Simulation summary

With DFT-LDA, we obtain for AuAgCs₂Te₂(112̄0) surface [P6̄m2, #187] (7.1 Å thick film) a theoretical direct band gap of 1.523 eV.
With HSE, we obtain for wurtsalt ZrZnN₂(112̄0) surface (8.2 Å thick film) a theoretical direct band gap of 3.208 eV.
Calculations on Ga₂InN₂As(112̄0) surface [P3m1, #156] (3.6 Å thick film) with r²SCAN yield a theoretical direct band gap of 2.255 eV.
With HSE12, we obtain for ScSeS [P-1] a theoretical direct band gap of 2.385 eV.
Calculations on the (001) surface of IrSbTe [P213] (6.4 Å film) with DFT-LDA yield a theoretical direct band gap of 0.309 eV.
Calculations on Ga₄BP₅(112̄0) surface [R3m, #160] (7.4 Å thick film) with r²SCAN yield a theoretical direct band gap of 1.475 eV.
With mTASK, we obtain for ZrSr₂O₄(0 1 0) surface [Pbam, #55] (5.1 Å thick film) (remark: doubtful: the result may have an error that comes from the set-up or the analysis) a theoretical direct band gap of 3.974 eV.
Calculations on lithium orthoniobate (Li₃NbO₄) [Pmn2₁, #31] with GGA-PBEsol yield a theoretical direct band gap of 5.439 eV.
Calculations on ordered Cd₀.₄Hg₀.₆Te [Imm2, #44] with HSE yield a theoretical direct band gap of 0.506 eV.
Calculations on the (001) surface of MgCd2SSe2 [Immm] (11.7 Å film) with GGA-PBEsol (remark: doubtful: the gap is so narrow that the bands may be crossed or inverted) yield a theoretical direct band gap of 0.132 eV.
Calculations on LuSeO₃Cl(0 1 0) surface [Pnma, #62] (10.2 Å thick film) with HSE yield a theoretical direct band gap of 5.950 eV.
With HSE03, we obtain for Rb2Pd3S4 [Fddd] a theoretical direct band gap of 2.213 eV.
With PBEsol+D3, we obtain for the (1 0 0) facet of bismuth indate (BiInO₃) [Pna2₁, #33] (11.9 Å thick film) a theoretical direct band gap of 2.366 eV.
With r²SCAN, we obtain for SnCdPbS₃(112̄0) surface [P3m1, #156] (6.0 Å thick film) a theoretical direct band gap of 0.792 eV.
With HSE, we obtain for Cd2Zn3S3Se2 [Imm2] a theoretical direct band gap of 2.134 eV.
With HSE, we obtain for ordered PbCdS₁.₅Te₀.₅(0 1 0) surface [Cm, #8] (4.1 Å thick film) (remark: doubtful: the cells may differ in a second way, such as a distortion that only some of them made, so their differences needn't come from the stated change) a theoretical direct band gap of 3.206 eV.
Calculations on a sheet of Ga4Se3S [C2/m] (1 layer) with r2SCAN-L yield a theoretical direct band gap of 2.447 eV.
Calculations on Hf₃Ba₂O₈(1 1 0) surface [C2/m, #12] (17.1 Å thick film) with GGA-PBEsol (remark: doubtful: two programs disagree under PBEsol) yield a theoretical direct band gap of 3.834 eV.
With HSE12, we obtain for the (010) surface of Ge3Si [Pmc21] (20.6 Å film, hydrogen-capped) a theoretical direct band gap of 1.410 eV.
Calculations on the (110) surface of chalcopyrite CuBSe2 [I-42d] (9.3 Å film) with TASK yield a theoretical direct band gap of 1.693 eV.
Calculations on Ba2AuP [R-3m] with HSE yield a theoretical direct band gap of 1.300 eV.
With HSE, we obtain for ordered Sr₀.₅Ca₀.₅Te₂ [P4/nbm, #125] a theoretical direct band gap of 1.706 eV.
With GGA-PBEsol, we obtain for ordered Na₀.₅Li₀.₅O(112̄0) surface [P6₃/mmc, #194] (4.9 Å thick film) a theoretical direct band gap of 1.607 eV.
Calculations on the (010) surface of Ca2CdSb2 [Pnma] (4.6 Å film) with HISS+SOC yield a theoretical direct band gap of 1.458 eV.